Computed values

r²SCAN with HSE06 band edges gives a substitutional Mo impurity at the Si site (Mo(Si)) in hafnon (HfSiO4) a no. of unpaired e⁻ (charge +2) of 0.00, a no. of unpaired e⁻ (charge +1) of 1, a no. of unpaired e⁻ (charge 0) of 2, a no. of unpaired e⁻ (charge -1) of 3, a no. of unpaired e⁻ (charge -3) of 1 and a no. of unpaired e⁻ (charge -4) of 2.
r²SCAN with HSE06 band edges gives a H interstitial defect (H(i)) in BaGeOF4 (Pbcm, orthorhombic) a no. of unpaired e⁻ (charge +1) of 0.00, a no. of unpaired e⁻ (charge 0) of 1 and a no. of unpaired e⁻ (charge -1) of 0.00.
r²SCAN+rVV10 with HSE06 band edges gives a H vacancy (V(H)) in C16H6O8Pb2 (C2/m, monoclinic) (8j, frac. coords. 0.09 0.38 0.72) a no. of unpaired e⁻ (charge +1) of 0.00, a no. of unpaired e⁻ (charge 0) of 1 and a no. of unpaired e⁻ (charge -1) of 0.00.
r²SCAN with HSE06 band edges predicts that a substitutional Ti impurity at the Nb site (Ti(Nb)) in Li4TaNb3O12 (R3, rhombohedral) (position 3a, x/a = 0, y/b = 0, z/c = 0.86) (remark: further charges may be stable) has a no. of unpaired e⁻ (charge +3) of 0.00, a no. of unpaired e⁻ (charge +2) of 1 and a no. of unpaired e⁻ (charge -1) of 0.00.
r²SCAN with HSE06 band edges predicts that Pd vacancy in PdP2O6 (C2/c) (remark: The perfect crystal gains by a distortion that a defect or a carrier set off in another calculation, so it is probably unstable at 0 K, and these numbers are for the undistorted form) has a no. of unpaired e⁻ (charge 0) of 0.00, a no. of unpaired e⁻ (charge -1) of 1 and a no. of unpaired e⁻ (charge -2) of 0.00.
r²SCAN with HSE06 band edges gives an O-on-N antisite defect (O(N)) in BaSi6ON8 (Imm2, orthorhombic) (4c site (0.23, 0, 0.44)) a no. of unpaired e⁻ (charge +1) of 0.00, a no. of unpaired e⁻ (charge 0) of 1 and a no. of unpaired e⁻ (charge -1) of 0.00.
r²SCAN with HSE06 band edges gives an O vacancy (V(O)) in Sr3SbBO3 (P6_3/mmc, hexagonal) a no. of unpaired e⁻ (charge +2) of 0.00, a no. of unpaired e⁻ (charge +1) of 1 and a no. of unpaired e⁻ (charge 0) of 0.00.
r²SCAN with HSE06 band edges gives a H interstitial defect (H(i)) in columbite MgNb2O6 a no. of unpaired e⁻ (charge +1) of 0.00, a no. of unpaired e⁻ (charge 0) of 1 and a no. of unpaired e⁻ (charge -1) of 0.00.
r²SCAN+rVV10 with HSE06 band edges gives Te on Sb's site in ScSbTe3 (Pnma) a no. of unpaired e⁻ (charge +1) of 0.00, a no. of unpaired e⁻ (charge 0) of 1 and a no. of unpaired e⁻ (charge -1) of 0.00.
r²SCAN+rVV10 with HSE06 band edges gives O on As's site in Rb2Mg5As4 (Cmcm) (site 8f at 0 0.27 0.1) a no. of unpaired e⁻ (charge +1) of 0.00, a no. of unpaired e⁻ (charge 0) of 1 and a no. of unpaired e⁻ (charge -1) of 0.00.
r²SCAN with HSE06 band edges gives a substitutional Be impurity at the B site (Be(B)) in SrB2O4 (Pbcn, orthorhombic) a no. of unpaired e⁻ (charge +1) of 0.00, a no. of unpaired e⁻ (charge 0) of 1 and a no. of unpaired e⁻ (charge -1) of 0.00.
r²SCAN with HSE06 band edges predicts that Ba on Rb's site in Rb2ZnH4 (Pnma) (site 4c at 0.02 0.25 0.18) (remark: further charges may be stable) has a no. of unpaired e⁻ (charge +1) of 0.00 and a no. of unpaired e⁻ (charge 0) of 1.